With r2SCAN, we obtain for Zn<sub>3</sub>TeO<sub>6</sub> [C2/c] a density of 6.07 g/cc, an energy relative to the most stable decomposition products of -48 meV/atom and a cohesive energy (E<sub>coh</sub>) of 3.85 eV/atom.
Calculations on Ni4Nb2O9 [Pbcn] with r2SCAN+U yield a calculated min. direct gap of 2.89 eV.
Calculations on Zr<sub>7</sub>B<sub>8</sub>N<sub>3</sub> [R-3m] with r2SCAN yield a formation energy per atom of -1.4 eV/atom.
Calculations on La2Ag8Sn2O11 [P1] with r2SCAN+rVV10 yield an atomic volume of 15 Å³ per atom.